Calculated properties

compound	space group	method	formation energy from the elements [eV atom⁻¹]	observed
rhombohedral GeNiTe	R-3m	r²SCAN+rVV10	-0.18	-
CuScTe2	P3m1	r²SCAN+rVV10	-0.89	-
orthorhombic magnesium gallium telluride (MgGa2Te4)	Pmn2_1	r²SCAN+rVV10	-0.56	-
monoclinic copper iron sulfide (CuFeS2)	Cm	DFT-r2SCAN	-0.52	CuFeS2 (tetragonal, I-42d): formation enthalpy -190.4 kJ/mol (298 K)
triclinic F5N3S4	P1	r²SCAN+rVV10	-0.57	-
cubic indium nitride (InN)	F-43m	DFT-r2SCAN	-0.09	InN (wurtzite, P63mc): formation enthalpy -4.6 kcal/mol, or -0.0997 eV/atom (298 K)
tetragonal K6Po2Te	P4/nmm	r²SCAN+rVV10	-1.11	-
orthorhombic barium lanthanum cobalt oxide (Ba2La2Co4O11)	Pmmm	DFT-r2SCAN	-2.31	-
tetragonal calcium germanide (Ca5Ge)	I4/mcm	DFT-PBE	-0.15	-
KScP2O6	P-31c	DFT-r2SCAN	-2.76	-
orthorhombic H2MgO5P2	Fdd2	DFT-PBE	-1.82	-
hexagonal lanthanum aluminum silicide (LaAlSi)	P-6m2	DFT-r2SCAN	-0.73	-